DFT results

formula & symmetry & functional & density [g/cm³] & energy above competing phases [meV/atom] & cohesive energy [eV/atom] & states at Fermi level [per eV per atom] \\
\hline
Hf$_6$Co$_8$Ir$_8$Si$_7$ & Fm-3m & r2SCAN meta-GGA & 13.67 & 27 & 6.48 & 0.36 \\